Calculated properties

HSE gives rhombohedral Ca4MgTe5 in R-3m, #166 an a of 4.447 angstrom, a lattice parameter c of 54.56 angstrom, a density of 4.386 g/cc, a mean NN distance of 3.129 angstrom and a minimum nearest-neighbour distance of 3.028 angstrom.
v2-sregTM gives the neutral nickel vacancy (site 3 of 3) in tetragonal PtNi5Al6 in P4/mmm, #123 (48-atom simulation cell) a near-Fermi-level density of states (DOS, window half-width ≈ 0.4 eV) of 0.419 states/eV per atom.